Calculated properties

At the DFT-r2SCAN level, Fe10CoPd (C2/m) (-2% uniaxial strain along [010]) shows a density of states within about 0.4 eV of the Fermi level of 0.531 states/eV per atom, a spin polarisation near the Fermi level of -51.63 %, a largest spin moment on one atom of 3.014 μB, an energy relative to the unstrained cell of 2.198 meV/atom and a uniaxial stress, positive in tension of -3.108 GPa.